r²SCAN gives the (311) surface of L12 MnNi3 [Pm-3m] (6.3 Å film) a mean density of states in a window of roughly ±0.2 eV centred on EF of 0.713 states/eV per atom, a spin polarization near the Fermi level of -54.33 % and a max. atomic spin moment ms of 4.082 Bohr magnetons.
r2SCAN+SOC gives a Pt3Cu(110) slab [P4/mmm, no. 123] (7.7 Å thin film) an electron work function of 5.43 eV.
HSE gives a TiV2Si6(001) slab [C222, no. 21] (19.1 Å thin film) a calculated band gap Eg of 0.00 eV.
r²SCAN gives the (010) surface of Nb3WMo6 [P21/m] (4.5 Å film) an electron work function of 4.40 eV.
TM predicts that the neutral point defect v(Mg) (20-fold site) in Mg3Ag2Al7 [R-3m, no. 166] (supercell size: 48 atoms) has a mean density of states in a window of roughly ±0.4 eV centred on EF of 0.355 states/eV per atom.
r²SCAN predicts that the (001) surface of RbSrCl3 [Pnma] (15.2 Å film) has an electron affinity χ of 1.60 eV.
HSE gives a MgZrN2(110) slab [I4_1/amd, no. 141] (7.9 Å thin film) an E_surf of 2.83 J m-2.
GGA-PBEsol predicts that Ba3Y2O6 [I4/mmm, no. 139] has a calculated direct band gap of 2.636 eV.
r2SCAN+D3(BJ) predicts that a neutral In vacancy (site 5 of 7) in In7GaSe6S2 [P1] (32-atom cell) has a mean radial shift ⟨Δr⟩ of the defect's first neighbours (negative if inward) of -0.404 Å and a largest displacement magnitude among host-lattice atoms of 1.496 Å.
GGA-PBEsol gives the (010) surface of PtPdTe2Se2 [P21/c] (16.3 Å film) an E_surf of 0.44 J m-2.
MACE-MPA-0 (machine-learned potential) gives the neutral point defect v(Sb) in Sc2Ti2BiSb [I4mm, no. 107] (30-atom cell, μi = μi(pure element)) an E_form of 3.66 eV.
HSE06+D3(BJ) gives the point defect P(Se) (site 2 of 3) in TaWSSe3 [P-3m1, no. 164] (site fraction 1/18) a ΔE_sub of 1.58 eV.
HSE predicts that a slab cut parallel to the (001) plane of Pt6Ni2Al (≈8-Å-thick layer, indices in the ordered crystal's lattice basis) (remark: doubtful) has an electron work function of 5.13 eV.
HSE gives Ti substituting for Zr in Zr2PdSb3 [P-4m2] (12.5% Ti) a mean density of states in a window of roughly ±0.4 eV centred on EF of 0.389 states/eV per atom.
HSE predicts that a Rb2HOCl(010) slab [P2_1/m, no. 11] (8.8 Å thin film) has a calculated band gap Eg of 4.66 eV.
HISS predicts that the (010) surface plane of lithium azide (LiN3) [C2/m, no. 12] (8.2 Å thin film) (remark: doubtful: it includes the strain energy of another functional's geometry) has an E_surf of 0.17 J m-2.
GGA-PBEsol predicts that a slab cut parallel to the (10-10) plane of FePt2 (thickness ≈ 13 Å, Ru substituted for the outermost Fe) has an electron work function of 5.46 eV.
HSE06+D3(BJ) gives the neutral point defect v(S) in AsS [C2/m, no. 12] (supercell size: 36 atoms) a mean density of states in a window of roughly ±0.4 eV centred on EF of 0.122 states/eV per atom.
rMS-RPBEl predicts that a BaAgI3(001) slab [C2/m, no. 12] (20.3 Å thin film) has an electron affinity χ of 2.14 eV.
r2SCAN+SOC gives Ba2SnBi2 [Immm, no. 71] a formation energy per atom of -0.85 eV/atom.
r²SCAN gives the neutral point defect Cr(Ir) (site 2 of 2) in TiCrIr6 [P-6m2, no. 187] (supercell size: 24 atoms) (remark: doubtful: the cells may be in different spin or electronic states, so their differences needn't come from the stated change) a mean density of states in a window of roughly ±0.4 eV centred on EF of 0.635 states/eV per atom and a net spin magnetic moment per cell of 4.455 Bohr magnetons.
r²SCAN gives CaPt3P [I4mm] a length of lattice vector a of 4.013 Å and a lattice parameter c of 10.81 Å.
GGA-PBEsol gives the (110) surface of MoGeO4 [I41md] (6.8 Å film) an ionization energy of 5.63 eV.
r²SCAN predicts that a Pt(10-11) slab [P6_3/mmc, no. 194] (8.6 Å thin film) has an electron work function of 5.57 eV. In the lab, Pt (phase not stated) shows a work function of 5.65 eV (clean surface in vacuum).